Crystal	Space group	Functional	Result
Ag3 P1 Se4	P-43m	GGA-PBEsol	N(E) within ~0.2 eV of EF 0.197 states/eV per atom; shear modulus (VRH average) 11.13 GPa; isotropic Young's modulus in the Voigt–Reuss–Hill (VRH) scheme 31.37 GPa; elastic tensor component C11 66.33 GPa; elastic tensor component C12 53.24 GPa; elastic tensor component C44 15.88 GPa
Co1 Si6 Sr1	P4/mmm	WC	N(E) within ~0.2 eV of EF 0.275 states/eV per atom